{"formula": "C_Si near the interface of SiO2 with the polar (0001) and (000-1) faces of 4H-SiC", "case": "0.8 Å into the 4H-SiC from interface 1, the Si face, (0001), of 4H-SiC against SiO2", "xc": "HISS", "remark": "one site in one model; includes a wider rearrangement of the stack; the same calculation in HSE06 missed its lab check", "transition level above valence band of 4H-SiC (+2/0) [eV]": 0.85}